TASK predicts that H_i near the o-HfO2(100)/a-SiO2 interface (0.8 Å into the amorphous SiO2 from interface 2, bonded to 1 O at charge +1, bonded to 2 Hf at charge -1) (remark: one site in one model; one charge is only metastable; the H stays a proton, with its electrons on the stack's own atoms; the same calculation in HSE06 missed its lab check) has an ε(+1/0) − E_VBM (orthorhombic HfO2) of 6.01 eV.